First-principles data

Calculations on the elementary step CH2C(O)CHC(CH2)O* → CH2C(O)CHC(CH)O* + H* on N-covered Rh(111) with 4.0 preadsorbed N atoms per nm² (A = 1.01 nm²) with rev-vdW-DF2 (remark: not checked against measurements) yield a ΔE of reaction with adsorbates at infinite separation of 0.88 eV.

With r2SCAN+rVV10, we obtain for the reaction Mo(PhEt)2 → C16H19Mo* + H* (by C-H scission; Mo(PhEt)2 = bis(ethylbenzene)molybdenum) at a full inhibitor layer of trimethoxy(propyl)silane (bound by Si(nPr)(OMe)3 → SiC5H13O2* + CH2O* + ½ H2; 2.0 per nm²) on clean molybdenum (110) surface (supercell area of 1.54 nm²) (remark: not checked against measurements) a final-state energy with products adsorbed, relative to reactants at infinite separation of -0.82 eV.

Calculations on HCN* → CH* + N* on the Si-terminated C54-TiSi2(111) surface with RPBE//rev-vdW-DF2 (remark: not checked against measurements) yield a ΔE of reaction with adsorbates at infinite separation of -0.80 eV.

With rev-vdW-DF2//r2SCAN+rVV10, we obtain for the reaction [C6H13S]* + HfCl4 → Cl* + [C6H13S]HfCl3* at a full inhibitor layer of hexanethiol (bound by HexSH → C6H13S* + ½ H2; 5.7 per nm²), less one molecule per cell, on bare Ru(0001) (1.57 nm² cell) (remark: not checked against measurements) a final-state energy with products adsorbed, relative to reactants at infinite separation of -0.71 eV and an energy of the separated products relative to the separated reactants of 2.17 eV.